Calculated properties

| Formula | Space group | Case | Functional | Remark | Result |
|---|---|---|---|---|---|
| gaseous MoCp(allyl)(CO)2⁻ | - | doublet, rearranged, anion of: (allyl)dicarbonyl(cyclopentadienyl)molybdenum | ωB97X-D3(BJ) | - | charge on the Mo atom from Hirshfeld population analysis (HPA) 0.36 e; Hirshfeld Nα − Nβ for the Mo atom 0.66 |
| the gas-phase ligand exchange Pt(CH3)2(CO)2 + AlCl3 → Pt(CH3)Cl(CO)2 + Al(CH3)Cl2 | - | - | ωB97M-V//ωB97X-D3(BJ) | - | Eckart transmission coefficient for the highest-energy transition state at 100 °C 1; Eckart transmission coefficient for the highest-energy transition state at 200 °C 1; Eckart transmission coefficient for the highest-energy transition state at 300 °C 1; Eckart transmission coefficient for the highest-energy transition state at 400 °C 1 |
| HfO2(-111) (monoclinic, hydroxylated, terminal OH 2.3/nm², bridging OH 2.3/nm²) | - | band of the antisymmetric C-F stretch of CF bonded to C and two F (mixed with the skeletal bend at C bonded to C and three F; the lower in wavenumber of 2 such; one mode per cell) at the reacting site after the step OH* + CF3COOH → O2CCF3* + H2O, computational cell 1.3 nm² in area | DFT (PBEsol) | such values missed their lab check in r2SCAN+rVV10; the product may have lower forms | harmonic normal-mode frequency 1111 cm^-1 |
| AlH3 adspecies on the Al termination of Al3Ti(110) | - | - | rev-vdW-DF2 | this method missed its lab check on binding energies | harmonic free energy of adsorption at 10 Pa and 200 °C -0.70 eV; harmonic free energy of adsorption at 10 Pa and 300 °C -0.45 eV; harmonic free energy of adsorption at 10 Pa and 400 °C -0.21 eV |
| adsorbate-free Al(111) | - | reaction MoCl4* → MoCl3* + Cl* (further dissociation; following MoCl5 → MoCl4* + Cl*; the grafted Mo is bonded to four Al of the surface), slab model with a 1.10 nm² lateral cell | r2SCAN+rVV10 | other bonds change too; the saddle covers only part of the step; the saddle may be that of another motion | R(Mo-Cl) in the transition-state geometry, bond broken 4.47 Å; lower bound on ν‡ (imaginary mode, absolute value) 46 cm^-1 |
| the gas-phase reaction Ge(dmap)2 → Ge(dmap) + dmap | - | dmap: 1-dimethylamino-2-propoxo | PBE0-D3(BJ) | not checked against measurements | enthalpy of bond dissociation at 298 K 372.8 kJ mol⁻¹; ΔS_rxn at 298 K and 1 bar 226 J/(mol K) |
| aqueous cleavage of the Ge-S bond of Ge(OH)3-SGeH3 (a cluster model of sulfur-passivated germanium) by HF2⁻ | - | plus 3 explicit H2O, etchant conc. 1 M, proceeding associatively | B3LYP-D4/C-PCM | this method missed its lab check | free energy rise between the two structures that determine the ωB97M-V barrier (25 °C) 74.4 kJ mol⁻¹ |
| InGaZnO4 (space group R3m) doped with 3.1×10²¹ cm⁻³ Al on 25% of the Ga sites | - | Ga and Zn ordered into separate layers, periodic impurities in the neutral charge state, lattice vectors from r2SCAN before doping, SOC off | HSE06 on r2SCAN geometries | not checked against measurements | impurity scattering potential for electrons (rms matrix element times cell volume) at q = 1.12 Å⁻¹ and 2.69 eV from the conduction band edge 21 eV Å³ |
| hydroxylated m-ZrO2(-111) slab carrying 4.5 bridging OH per nm² | - | reaction O-H* + Ru(EtCp)2 → O-Ru(EtCp)* + EtCpH (Ru(EtCp)2 = bis(ethylcyclopentadienyl)ruthenium) at a full inhibitor layer of 3-hexyne (bound by hexyne + H* → C6H11*; 3.0 per nm²), less one molecule per cell,, 1.33 nm² of surface per supercell | optB88-vdW//r2SCAN+rVV10 | not checked against measurements; the reference layer relaxed to a lower form | transition-state energy relative to the separated reactants 0.90 eV; ΔE‡ (from the adsorbed state) 1.86 eV; shift of the transition-state energy by the inhibitor, inhibited less uninhibited surface, each at its best site 0.36 eV; ΔE_rxn (separated reactants → adsorbed products) 0.77 eV; ΔE_rxn (separated reactants → separated products) 1.96 eV |
| ionizing electron–Fe(CO)3(N2) collision in the gas phase that yields the Fe(CO)2(N2) cation, a neutral CO fragment and 2 free electrons | - | - | r2SCAN-D4//ωB97X-D3(BJ) | not checked against measurements | thermodynamic energy threshold E_thr at 0 K 9.15 eV |
| β-Si3N4(0001) with 6.0 NH2 and 6.0 NH per nm² | - | reaction N-AlMe2* + NH3 + NH3 → N-AlMe(NH2)* + CH4 + NH3 (co-reactant's ligand exchange; following N-H* + AlMe3 → N-AlMe2* + CH4; the grafted Al is bonded to one N and two NH2 of the surface), 1.50 nm² cell | r2SCAN+rVV10 | not checked against measurements; other bonds change too | ΔE_rxn from the separated reactants to the separated products -0.49 eV; reaction energy ΔE, separated reactants → adsorbed products (before desorption) -1.04 eV; E_des (both gaseous products together) 0.55 eV |
| tantalum heminitride | P-3m1 | hydrogen atoms randomly occupying nitrogen lattice sites, N-site fraction 18%, overall site fraction 6.1/100 | r2SCAN on PBEsol geometries | - | estimated relative weight of Ta states in the Fermi-level PDOS 98 %; estimated relative weight of N states in the Fermi-level PDOS 2 %; estimated relative weight of H states in the Fermi-level PDOS 0.0 % |
| the gas-phase silylation Rh(CH2CHCHCH2)Cp + SiH4 → Rh(CH2CHCHCH2)(SiH3) + CpH | - | - | PW6B95-D3(BJ)//ωB97X-D3(BJ) | not checked against measurements; the saddle lies below the separated products; part of the path wasn't followed, so the barrier may be higher; a far lower saddle may exist | 298 K activation enthalpy for the singlet channel measured from the separated-reactant asymptote 124.2 kJ mol⁻¹ |
| the reaction cyclo[C(CH2CH3)CH2CHCHCHCH]* → PhEt* + H* on Ru(10-15) | - | PhEt: ethylbenzene | optB88-vdW//rev-vdW-DF2 | the same calculation in rev-vdW-DF2 missed its lab check | intrinsic activation energy of the surface step, from the adsorbed reactant 0.51 eV |
| As-doped Cu(110) (one substitutional dopant, site 3.7 Å below the surface) | - | - | r2SCAN+rVV10 on rescaled rev-vdW-DF2 geometries | the same calculation in rev-vdW-DF2 missed its lab check on pure metals | substitution energy of As for Cu (As referenced to gas-phase AsH3 minus 3/2 H2, Cu to solid Cu) -0.32 eV |
| homogeneous gas reaction in which SiH3N(CH3)2 and AlI3 swap ligands to yield SiH2IN(CH3)2 and AlHI2 | - | - | r2SCAN-D4//ωB97X-D3(BJ) | not checked against measurements | reaction enthalpy ΔHr (298 K) 38.1 kJ mol⁻¹ |
| wurtzite ZnO | P63mc | Mn on Zn's site, net spin 4 μB at charge +1 and 5 μB at charge 0 | HISS + one-dimensional multiphonon theory with HSE06 coupling | other routes probably dominate; such values missed their lab check badly, and real capture can be far faster | σn(T = 300 K) for direct multiphonon capture of an electron at a defect of charge +1 7.6e-18 cm² |
| diamond cubic Si | Fd-3m | interstitial Cr, charge +1, spin 5/2, about Td symmetry, nucleus: Si with 4 Si at 2.36 Å, 6.09 Å from the atom with the most spin, mean of 24 alike | DD-PBE0 on HSE06 geometries | the isotropic part lacks core polarization | ²⁹Si Fermi contact term -0.69 MHz; anisotropic ²⁹Si hyperfine constant b (A∥ = a + 2b) -0.14 MHz |
| amorphous mixed oxide of indium, gallium and zinc in the atomic proportions 1:3:6 | - | Zn atom (bonded to 4 O; 2.75 Å from the defect) at interstitial H (charge -1; as a hydroxyl; nearest metals Zn at 2.4 Å, Zn at 2.4 Å, In at 2.6 Å, Zn at 2.7 Å and Zn at 2.7 Å) | r2SCAN meta-GGA | not checked against measurements; a learned potential made the glass; metals trap two of the electrons, and in HSE06 such forms are almost never as stable as charge +1; without the cell's charged background, about 0.2 eV higher per unit of positive charge; with the core hole its sign may differ | Zn 1s XPS binding energy shift (initial-state approximation) referenced to the mean of all Zn sites in the defect-free film -0.33 eV; initial-state Zn 1s core-level shift (CLS) from the same atom's binding energy in the pristine structure -0.05 eV |
| carbon-doped oxide (SiCOH) with one CH3 for every three Si (amorphous Si30C10O55H30 model) | - | reaction Si-O + HF → Si-F + H-O of one molecule with one Si-O bond, one typical bond, r = 1.61 Å, θ(Si–O–Si) = 132°, nearest neighbors of attacked Si: 4 O, of leaving O: 2 Si | PBE0-D3(BJ) on r2SCAN+rVV10 geometries | barely checked against measurements; the glass is a bond-switching model; probably about 0.2 eV too low, to judge by coupled cluster on molecules; the highest of 2 saddles | TS energy (relative to the isolated molecule and bare glass) 1.09 eV; transition-state energy above the molecule's lowest state beside the bond 1.46 eV |
| surface reaction Si2Cl6(ad) → 2 SiCl3(ad) on the Si-terminated (011) face of IrSi (lattice constants b < a < c) | - | - | rev-vdW-DF2 | not checked against measurements | energy change of the surface reaction, each species adsorbed on its own -2.55 eV |
| SiMe3(NMe2) adsorbed on α-cristobalite SiO2(101) with 2.4 OSiMe3 and 2.4 OH per nm² | - | adsorbed without dissociation, 0.61/nm² | rev-vdW-DF2//r2SCAN+rVV10 | not checked against measurements; one of several forms of this termination | electronic adsorption energy ΔE_ads, exothermic negative -0.46 eV |
| 2H-tungsten(IV) sulfide | P63/mmc | palladium at the tungsten position | r2SCAN+rVV10 | the spin is unsure | N_unpaired (q = +1) 1; N_unpaired (q = -1) 1; N_unpaired (q = -2) 0.0; μ_Pd in the PAW sphere at defect charge state q = +1 0.05 Bohr magnetons; μ_Pd in the PAW sphere at defect charge state q = -1 0.06 Bohr magnetons |
| RuAl | Pm-3m | in uniaxial strain normal to (111), lateral lattice held | r2SCAN meta-GGA | run without spin, though a magnetic state lies lower at the highest stress; past the first instability in r2SCAN | smallest aluminum–aluminum separation at maximum stress between atoms that were neighbours at zero strain 3.31 Å; longest Al–Al bond length at peak stress (bonds as defined in the unstrained crystal) 3.31 Å |